Calculated properties

Y2Ir6B (111) [Fm-3m]; r²SCAN; surface energy 2.25 J/m^2
SrLaInO4 [Pmc21], (100) surface; r²SCAN; surface energy 1.05 J/m^2
HfTe (001) [P4/nmm]; r2SCAN+rVV10; surface energy 0.27 J/m^2
CaNbO4 (21-2) [P2_1/c]; r²SCAN; surface energy 0.92 J/m^2
TaSe2 (0001) [P-6m2]; r2SCAN+D4; surface energy 0.15 J/m^2
Y2Sc3Rh2 (100) [C2/m]; r²SCAN; surface energy 1.08 J/m^2
Zn2BeO3 (100) [Imm2]; r²SCAN; surface energy 1.04 J/m^2
Cs2GeSe3 (001) [C2/m]; r2SCAN+rVV10; surface energy 0.24 J/m^2
cubic perovskite BaZrO3 (211); r2SCAN+rVV10; surface energy 1.64 J/m^2
Cr4Re (501) [I4/m]; r²SCAN; surface energy 2.99 J/m^2
KAgS [Pnma], (100) surface; r²SCAN; surface energy 0.19 J/m^2
Li15Pb4 [I-43d], (111) surface; r²SCAN; surface energy 0.62 J/m^2